- Hg2MgTe3 (space group Cc, #9): the study of doping limits (r2SCAN+rVV10, against HSE06's band edges) n-type doping limit below the conduction-band bottom -0.09 eV, p-type doping limit above the valence-band top 0.02 eV
- Lu2O4 (space group C2/m, #12): the study of doping limits (r2SCAN, against HSE06's band edges) n-type doping limit below the conduction-band bottom 3.16 eV, p-type doping limit above the valence-band top -0.04 eV
- IO2PbSb (space group Cmcm, #63): the study of doping limits (r2SCAN, against HSE06's band edges) n-type doping limit below the conduction-band bottom 0.81 eV, p-type doping limit above the valence-band top 0.72 eV
- CaP2Si (space group P41212, #92): the study of doping limits (r2SCAN, against HSE06's band edges) n-type doping limit below the conduction-band bottom 0.31 eV, p-type doping limit above the valence-band top 0.30 eV
- ordered Cu2Hg0.6Zn0.4SnS4 (space group C2, #5): the study of doping limits (r2SCAN, against HSE06's band edges) n-type doping limit below the conduction-band bottom 0.17 eV, p-type doping limit above the valence-band top 0.22 eV, higher doping limit 0.22 eV
- PS4Tb (space group I41/acd, #142): the study of doping limits (r2SCAN, against HSE06's band edges) n-type doping limit below the conduction-band bottom 0.76 eV, p-type doping limit above the valence-band top 0.17 eV
- NaSbTe2 (space group R-3m, #166): the study of doping limits (r2SCAN+rVV10, against HSE06's band edges) n-type doping limit below the conduction-band bottom 0.48 eV, p-type doping limit above the valence-band top 0.25 eV
- MgInBr3 (space group Pnma): the study of doping limits (r2SCAN, against HSE06's band edges) n-type doping limit below the conduction-band bottom 0.89 eV
- O5SrTi2 (space group Pnma, #62): the study of doping limits (r2SCAN, against HSE06's band edges) n-type doping limit below the conduction-band bottom -0.14 eV, p-type doping limit above the valence-band top 1.57 eV
- Te3Y2 (space group Fddd, #70): the study of doping limits (r2SCAN+rVV10, against HSE06's band edges) n-type doping limit below the conduction-band bottom -0.93 eV, p-type doping limit above the valence-band top 0.16 eV, lower doping limit -0.93 eV
- CdCu2SSe3Sn (space group Cm, #8): the study of doping limits (r2SCAN, against HSE06's band edges) n-type doping limit below the conduction-band bottom 0.04 eV, p-type doping limit above the valence-band top 0.14 eV
- O8Sn3Ti (space group Immm, #71): the study of doping limits (r2SCAN, against HSE06's band edges) n-type doping limit below the conduction-band bottom -0.71 eV, p-type doping limit above the valence-band top 0.91 eV
- Cs3CuS2 (space group R-3c, #167): the study of doping limits (r2SCAN, against HSE06's band edges) n-type doping limit below the conduction-band bottom 0.42 eV, p-type doping limit above the valence-band top 0.11 eV, lower doping limit 0.11 eV
- As4BeCdSi2 (space group I-4, #82): the study of doping limits (r2SCAN, against HSE06's band edges) n-type doping limit below the conduction-band bottom 0.52 eV, p-type doping limit above the valence-band top 0.10 eV
- Br2SeSr2 (space group P-3m1, #164): the study of doping limits (r2SCAN+rVV10, against HSE06's band edges) n-type doping limit below the conduction-band bottom -0.74 eV, p-type doping limit above the valence-band top 0.99 eV
- Ag2In2TeSe3 (space group C2): the study of doping limits (r2SCAN, against HSE06's band edges) n-type doping limit below the conduction-band bottom -0.22 eV, p-type doping limit above the valence-band top 0.10 eV, higher doping limit 0.10 eV
- O5Se2Sr (space group P-1, #2): the study of doping limits (r2SCAN, against HSE06's band edges) n-type doping limit below the conduction-band bottom 1.49 eV, p-type doping limit above the valence-band top 1.06 eV
- BiNSr3 (space group Pm-3m, #221): the study of doping limits (r2SCAN, against HSE06's band edges) n-type doping limit below the conduction-band bottom -0.866 eV, p-type doping limit above the valence-band top 0.17 eV
- ordered Ga0.5Al0.5Sb (space group R3m, #160): the study of doping limits (r2SCAN, against HSE06's band edges) n-type doping limit below the conduction-band bottom -0.36 eV, p-type doping limit above the valence-band top -0.70 eV
- Ga10O19Si2 (space group Cmc21, #36): the study of doping limits (r2SCAN, against HSE06's band edges) n-type doping limit below the conduction-band bottom 1.03 eV
- Pr2Zr2O7 (space group Fd-3m): the study of doping limits (r2SCAN, against HSE06's band edges) n-type doping limit below the conduction-band bottom 0.677 eV, p-type doping limit above the valence-band top 1.31 eV
- chalcopyrite ZnSiAs2 (space group I-42d): the study of doping limits (r2SCAN, against HSE06's band edges) n-type doping limit below the conduction-band bottom 0.445 eV, p-type doping limit above the valence-band top -0.37 eV
- B20 OsSi: the study of doping limits (r2SCAN, against HSE06's band edges) n-type doping limit below the conduction-band bottom 0.36 eV, p-type doping limit above the valence-band top -0.86 eV, lower doping limit -0.86 eV
- Li4Sr3Si2N6 (space group C2/m): the study of doping limits (r2SCAN+rVV10, against HSE06's band edges) n-type doping limit below the conduction-band bottom 0.55 eV, p-type doping limit above the valence-band top 0.39 eV, higher doping limit 0.55 eV
- K3SbSeS3 (space group Cmc21): the study of doping limits (r2SCAN, against HSE06's band edges) n-type doping limit below the conduction-band bottom 0.702 eV
- wurtzite-derived N3PZn2: the study of doping limits (r2SCAN+rVV10, against HSE06's band edges) n-type doping limit below the conduction-band bottom 0.73 eV, p-type doping limit above the valence-band top 0.49 eV
- Sr2CdAs2 (space group Cmc21): the study of doping limits (r2SCAN+rVV10, against HSE06's band edges) n-type doping limit below the conduction-band bottom -0.26 eV, p-type doping limit above the valence-band top -0.09 eV, lower doping limit -0.26 eV
- BeCd3Se4 (space group I-42m, #121): the study of doping limits (r2SCAN+rVV10, against HSE06's band edges) n-type doping limit below the conduction-band bottom -0.38 eV, p-type doping limit above the valence-band top -0.27 eV
- xenotime-type O4PSc: the study of doping limits (r2SCAN, against HSE06's band edges) n-type doping limit below the conduction-band bottom 1.04 eV, p-type doping limit above the valence-band top 0.82 eV
- defect chalcopyrite CdIn2Se4 (space group I-4, #82): the study of doping limits (r2SCAN+rVV10, against HSE06's band edges) n-type doping limit below the conduction-band bottom -0.26 eV, p-type doping limit above the valence-band top 0.81 eV, lower doping limit -0.26 eV
- Cu2GeS3TeZn (space group Cm, #8): the study of doping limits (r2SCAN, against HSE06's band edges) n-type doping limit below the conduction-band bottom 0.73 eV, p-type doping limit above the valence-band top -0.11 eV
- ordered Sc0.25Al0.75N (space group Cm, #8): the study of doping limits (r2SCAN, against HSE06's band edges) n-type doping limit below the conduction-band bottom -0.21 eV, p-type doping limit above the valence-band top 0.82 eV, higher doping limit 0.82 eV